Calculated properties

Crystal  Space group  Case  Theory  Elastic Debye temperature [K]
In2AlGaSb3As  Cm  -  PBEsol  236.1
CSi7  Pm  -  PET-OMat-S (machine-learned potential)  646.3
HfNbC₂  No. 123  -  PBEsol  648.9
GaAlAsBi  No. 24  on the lattice of GaAlAsSb  r2SCAN  270.8